Computed values

At the CCSD(T)//PBE0-D3(BJ) level, the gas-phase reaction Cu(OEt) → Cu + OEt (remark: not checked against measurements; the program warned about an electronic state) shows a BDE_298 of 266.9 kJ mol⁻¹.